Within DFT (r2SCAN), O interstitial in amorphous Ga-Zn-O (Ga:Zn = 2:1) (site where it relaxes to a peroxide ion in the 0 charge state, one O coordinated to Ga at 1.85 and 1.97 Å, the other to Zn at 2.03 Å and Ga at 2.13 Å, Fermi level at the CBM, relative to ½O2) (remark: a learned potential made the glass; not checked against measurements, and a related check on crystals missed; one site in one model) is found to have a charged-state formation energy (q = 0) of 0.87 eV and a charged-state formation energy (q = -2) of -1.62 eV.
RuCl adsorbed on Al-terminated RuAl(100) precovered with 5.6 CH3 per nm² (1.07 nm² cell) was studied in rev-vdW-DF2 (remark: this method missed its lab check on clean surfaces), where its formation energy w.r.t. Ru(s) + HCl(g) + H2(g) equals -0.03 eV and its ΔE_ads relative to the clean surface (positive = weaker adsorption) equals 0.43 eV.
Within RPBE//rev-vdW-DF2, Rh(111) with adsorbed B2 (remark: the same calculation in rev-vdW-DF2 missed its lab check) is found to have a formation energy w.r.t. BH3(g) + H2(g) of -1.94 eV.
CHC* on Co/Si-terminated CoSi(100) was studied in rev-vdW-DF2 (remark: this method missed its lab check), where its formation energy w.r.t. CH4(g) + H2(g) equals 3.26 eV.
Within RPBE//rev-vdW-DF2, CHCHC* on N/Ti-terminated TiN(100) (remark: the same calculation in rev-vdW-DF2 missed its lab check) is found to have a formation energy w.r.t. CH4(g) + H2(g) of 6.14 eV.
SiH2F adsorbed on Si/Ti-terminated C54-TiSi2(131) (axes a < b < c) was studied in rev-vdW-DF2 (remark: this method missed its lab check), where its formation energy relative to HF(g), SiH4(g) and H2(g) equals -2.69 eV.
N occupying the oxygen site in amorphous 1:2:1 In-Ga-Zn oxide (at an O site with original bond lengths of 1.82 and 1.87 Å (Ga–O) and 2.08 Å (In–O), EF at the CBM, relative to ½N2 and ½O2) was studied in hybrid DFT (HSE06) (remark: a learned potential made the glass; not checked against measurements, and a related check on crystals missed; a single hole may be bound too weakly; one site in one model), where its charged-state formation energy (q = 0) equals 4.61 eV.
Within DD-PBE0, O at an interstitial site in a-InGaZnO4 (at a site where it rests at charge 0 as a peroxide ion, with O bonded to Zn at 1.97 Å, Zn at 2.02 Å, In at 2.52 Å, and O bonded to Ga at 1.92 Å, In at 2.23 Å, Fermi level at the conduction band minimum, against ½O2) (remark: a learned potential made the glass; not checked against measurements, and a related check on crystals missed; a single hole may be bound too weakly; one site in one model; a lower form of another sort isn't counted) is found to have a charged-state formation energy (q = -1) of 0.19 eV.
Within RPBE//rev-vdW-DF2, Me-amd adsorbed on Ni/Si-terminated NiSi(111) (Me-amd: N,N'-dimethylacetamidinate) (remark: the same calculation in rev-vdW-DF2 missed its lab check) is found to have a formation energy relative to CH4(g), NH3(g) and H2(g) of 4.42 eV.
an interstitial N2 molecule in a-InGaO with In:Ga = 3:1 (site adjoining a void, optimized at q = 0 to molecular N2, one N with no M–N bond, the other with a 2.51 Å bond to In, εF at the CBM, chemical potential from N2 gas) was studied in hybrid DFT (HSE06) (remark: a learned potential made the glass; not checked against measurements; without dispersion; one site in one model), where its charged-state formation energy (q = 0) equals 1.42 eV.
SiC adsorbed at the Si-terminated (011) face of MnP-structured RhSi, with axes b < a < c was studied in r2SCAN+rVV10//rev-vdW-DF2 (remark: the same calculation in rev-vdW-DF2 missed its lab check; the surface itself rearranges), where its formation energy relative to CH4(g), SiH4(g) and H2(g) equals 2.71 eV.
Within RPBE//rev-vdW-DF2, O adatom on Mo(110) precovered with 2.7 N(CH3)2 per nm² (cell cross-section 1.12 nm^2) (remark: the same calculation in rev-vdW-DF2 missed its lab check on clean surfaces) is found to have a formation energy w.r.t. H2O(g) + H2(g) of -1.44 eV and a ΔE_ads relative to the clean surface (positive = weaker adsorption) of -0.03 eV.